First-principles data

DFT-PBEsol gives Co6AgCu (C2/m) a unit-cell parameter a of 7.989 angstrom, a lattice constant b of 3.545 angstrom and a cell parameter along the c axis of 7.148 angstrom.

optB88-vdW predicts that the (11-20) surface of LaPtPdIn (P-6m2) (9.2 Å film) has a near-Fermi-level density of states (DOS, window half-width ≈ 0.2 eV) of 0.603 states/eV per atom.

hybrid DFT (HSE06) predicts that the (100) surface of YIrZn (Cmcm) (4.1 Å film) has a theoretical energy band gap of 0.00 eV.

DFT (r2SCAN) predicts that Ge<sub>Si</sub><sup>0</sup> (next to 4 Sn) in Ge<sub>5</sub>Si<sub>5</sub>Sn<sub>2</sub> (P-4m2, #115) (48-atom cell) has a mean radial shift ⟨Δr⟩ of the defect's first neighbours (negative if inward) of 0.030 angstrom and a maximum host-atom displacement Δr<sub>max</sub> of 0.030 angstrom.

DFT (r2SCAN) gives CMg<sub>2</sub>Ni<sub>4</sub> (I4<sub>1</sub>/amd, #141) a near-Fermi-level density of states (DOS, window half-width ≈ 0.4 eV) of 0.501 states/eV per atom.

MS-B86bl gives the AlPdTi (10-10) surface (P6<sub>3</sub>/mmc, #194) (11.5 Å film) an electron work function of 4.73 eV.

mBEEF predicts that Hf<sub>Zr</sub> in Mg<sub>2</sub>Pt<sub>3</sub>Zr (P4/mmm, #123) (1 in 4) (remark: doubtful) has a substitution energy of -0.09 eV.

DFT (r2SCAN) gives Sc<sub>Zn</sub><sup>0</sup> (next to 3 Ca, 1 Mg, 4 Sc and 6 Zn) in CaMgSc<sub>2</sub>Zn<sub>4</sub> (R-3m, #166) (32-atom cell, from the pure elements) a formation energy of 1.40 eV.

r2SCAN+D3(BJ) predicts that a neutral Rh interstitial in BaRhBiO6 (P312) (27-atom cell) has a total magnetic moment per cell of 3 μ_B and a highest spin magnetic moment among all atomic sites of 0.549 μ_B.

hybrid DFT (HSE06) predicts that the (10-10) surface of Po (polonium) (R-3m, #166) (8.2 Å film) has an electron work function of 4.41 eV.

In experiments on bulk BiCuS2 (Pnma), the band gap is 1.65 eV (approximate value). HISS predicts that the BiCuS<sub>2</sub> (100) surface (Fdd2, #43) (7.6 Å film) has a theoretical smallest valence-to-conduction band gap at the same k-point of 1.979 eV.

hybrid DFT (HSE06) predicts that AsB<sub>4</sub>P<sub>2</sub>Sb (P-4m2, #115) has a theoretical max. energy gap near E<sub>F</sub> of 1.366 eV and a theoretical occupied-unoccupied gap of 1.366 eV.

DFT (LDA) predicts that an atomically thin sheet of ordered In<sub>0.25</sub>Ga<sub>0.75</sub>Se (remark: doubtful) has an ionization potential (IP) of 5.96 eV.

DFT (r2SCAN) gives the Ag<sub>2</sub>SiTe<sub>3</sub> (010) surface (Cc, #9) (13.3 Å film) an ionization potential (IP) of 5.45 eV.

DFT (r2SCAN) predicts that BCa<sub>2</sub>Ir (R3m, #160) has a unit-cell parameter a of 3.668 angstrom and a cell parameter along the c axis of 23.27 angstrom.

DFT (r2SCAN) predicts that V<sub>Ge</sub><sup>0</sup> in GeIn<sub>4</sub>La<sub>3</sub> (I4/mcm, #140) (32-atom cell, from the pure elements) has a formation energy of 0.96 eV.

hybrid DFT (HSE06) predicts that O<sub>N</sub> (site 4 of 4) in Hf<sub>5</sub>N<sub>6</sub>Ti (P2/m, #10) (1 in 12) has a near-Fermi-level density of states (DOS, window half-width ≈ 0.4 eV) of 0.279 states/eV per atom.

HISS gives Ga<sub>2</sub>Ta<sub>3</sub>Zr (Fmm2, #42) a near-Fermi-level density of states (DOS, window half-width ≈ 0.2 eV) of 0.407 states/eV per atom.

DFT (r2SCAN) gives the (100) surface of PdAl3 (Pnma) (10.1 Å film) a mean distance to the closest neighbouring atom of 2.507 angstrom, a slab thickness between the outermost nuclei of 8.404 angstrom and a minimum nearest-neighbour distance of 2.471 angstrom.

DFT-PBEsol gives the MnTa<sub>2</sub>W (110) surface (Fm-3m, #225) (8.8 Å film) an electron work function of 4.80 eV.

hybrid DFT (HSE06) predicts that the In<sub>2</sub>Ni<sub>3</sub> (10-11) surface (P6<sub>3</sub>/mmc, #194) (8.5 Å film) has a theoretical energy band gap of 0.00 eV.

DFT-PBEsol predicts that V<sub>Fe</sub><sup>0</sup> (site 4 of 4) in Fe<sub>13</sub>Si<sub>3</sub> (Pm-3m, #221) (32-atom cell) has a highest spin magnetic moment among all atomic sites of 2.474 μ_B.

DFT (r2SCAN) predicts that Ca<sub>2</sub>Ga<sub>4</sub>Ge<sub>4</sub>LaY (C2/m, #12) has a theoretical density of 5.341 g cm⁻³, a mean distance to the closest neighbouring atom of 2.681 angstrom, a unit-cell parameter a of 19.75 angstrom, a lattice constant b of 4.140 angstrom, a cell parameter along the c axis of 7.151 angstrom and a conventional unit-cell parameter β of 111.1 °.

r2SCAN+D3(BJ) predicts that Br<sub>S</sub> in GeS<sub>2</sub> (germanium(IV) sulfide) (P4<sub>2</sub>/nmc, #137) (1 in 16) has a substitution energy of 1.12 eV.

DFT-PBEsol gives Bi<sub>2</sub>CaO<sub>2</sub>Sr<sub>4</sub> (P4/mmm, #123) a formation energy per atom of -1.80 eV per atom.

DFT (r2SCAN) gives V<sub>F</sub><sup>0</sup> in F<sub>3</sub>MoNa<sub>3</sub>O<sub>3</sub> (R3, #146) (30-atom cell, from the pure elements) a formation energy of 5.49 eV.

TASK gives the CaIrSn (100) surface (P4/nmm, #129) (8.8 Å film) an electron work function of 3.00 eV.

DFT-PBEsol predicts that Al<sub>2</sub>Co<sub>16</sub>Nb<sub>5</sub>Ti (Fmmm, #69) has a formation energy per atom of -0.27 eV per atom.

DFT (r2SCAN) predicts that As<sub>O</sub> (next to 2 Ni and 1 W) in NiWO<sub>4</sub> (nickel(II) tungstate) (P2/c, #13) (1 in 16) (remark: not the ground state) has a total magnetic moment per cell of 7 μ_B and a highest spin magnetic moment among all atomic sites of 1.685 μ_B.

r2SCAN+rVV10+SOC gives the Au<sub>2</sub>GaZr (110) surface (Fm-3m, #225) (7.0 Å film) (remark: doubtful: it includes the strain energy of another functional's geometry) a surface energy of 1.50 J m-2.

PET-OMat-S (machine-learned potential) predicts that Mg<sub>2</sub>SSe<sub>2</sub>Zn (Cmc2<sub>1</sub>, #36) has a formation energy per atom of -1.11 eV per atom.

optPBE-vdW gives Ni<sub>Pd</sub> in Ba<sub>4</sub>Pd<sub>3</sub> (I-43d, #220) (1 in 12) a near-Fermi-level density of states (DOS, window half-width ≈ 0.4 eV) of 0.576 states/eV per atom.